Computed values

Q: What does r²SCAN give for K3Na2AgF9 (C2/m, no. 12)?
A: The mean Bader basin volume (K) is 19.9 Å³, the mean Bader basin volume (Na) is 7.4 Å³, the mean Bader basin volume (Ag) is 11.2 Å³ and the mean Bader basin volume (F) is 16.1 Å³.

Q: What does r²SCAN give for Hf2ZrZnN (Cmcm)?
A: The unscreened plasma energy of free electrons is 3.77 eV, the least unscreened plasma energy over polarisations is 2.55 eV, the lowest plasmon is 16.60 eV, the sunlight absorbed by an opaque piece is 48 %, the daylight through a 10 nm film is 26 % and the width of hyperbolic range is 0.00 eV.